r²SCAN gives the Sr2PdCuAs2 (11-20) surface (P-6m2, #187) (d_slab = 8.4 Å) a surface energy of 1.00 J m-2.
SevenNet-l3i5 (machine-learned potential) gives the Zr8Bi (001) surface (I4/mmm, #139) (d_slab = 8.4 Å) a surface energy of 0.93 J m-2.
HSE06 gives the Fe2CoNi3 (010) surface (Cmmm, #65) (d_slab = 15.7 Å) (remark: doubtful: it includes the strain energy of another functional's geometry) a surface energy of 2.31 J m-2.
r²SCAN predicts that the W5Cr (100) surface (C2/m, #12) (d_slab = 9.3 Å) has a surface energy of 3.98 J m-2.